Calculated properties

formula	case	method	remark	result
clean (2 × 1) Si(001) surface	band of the umbrella of GeH3 bonded to Si (one mode per cell) at the reacting site after the step GeH4(g) → GeH3* + H* (at the two atoms of one dimer (bare Si and bare Sn)), 2.4 nm² per periodic cell	r2SCAN+rVV10	not checked against measurements; the product may have lower forms	infrared intensity (per cell, field normal to the surface) 72 km/mol
α-cristobalite SiO2(101) surface with 4.9 single silanol groups per nm²	band of the Si-O stretch of OH bonded to Si (mixed with the bend of OH bonded to Si; motion of the slab's own bonds; the lower in wavenumber of 2 such; one mode per cell) at the reacting site after the step O-HfCl3* + H2O2 → O-HfCl2(OOH)* + HCl (earlier: HfCl4 binds at O-H and loses Cl as HCl), 1.6 nm² per periodic cell	r2SCAN+rVV10	not checked against measurements; the product may have lower forms	infrared intensity (per cell, field normal to the surface) 76 km/mol
β-Si3N4(0001) with surface densities of 6.0 nm⁻² for NH2 and 6.0 nm⁻² for NH	band of the rock of CH3 bonded to N (mixed with the antisymmetric deformation of CH3 bonded to N; the highest in wavenumber of 3 such; 2 modes per cell) at the reacting site before the step N-Hf(NH2)(NMe2)2* + NH3 → N-Hf(NH2)2(NMe2)* + HNMe2 (earlier: Hf(NMe2)4 binds at N-H and loses NMe2 as HNMe2, then NH3 replaces the grafted group's NMe2 with NH2, releasing HNMe2), 1.5 nm² per periodic cell	PBEsol	not checked against measurements; rough, from few k-points	infrared intensity (per cell, summed over both in-plane directions) 78 km/mol